Cu2SiSe2S (space group Cc) was studied in HSE, where its theoretical band gap equals 1.75 eV.

hexagonal Li3P (space group P63/mmc) was studied in HSE, where its theoretical band gap equals 1.30 eV.

BaFeF4 (space group Cmc2_1, no. 36) was studied in r2SCAN+rVV10, where its theoretical band gap equals 1.40 eV.

Li2SrCa2O4 (space group R-3m, no. 166) was studied in r²SCAN, where its theoretical band gap equals 4.25 eV.